DFT results

r2SCAN-D4//ωB97X-D3(BJ) predicts that gaseous HfCp (name: (cyclopentadienyl)hafnium) (remark: not checked against measurements) has an ionization energy without geometry relaxation of 5.97 eV and an EA_vert of 0.42 eV.